DFT results

Within PBE, a (111)-oriented L12 FeNi$_{3}$ surface (space group Pm$\bar{3}$m) (t$_{film}$ = 8.1 Å) is found to have a work function of 4.8 eV.
Within PBE, the (001) surface of Hf5CN4 (space group I4/m) (4.6 Å film) is found to have a work function of 2.8 eV.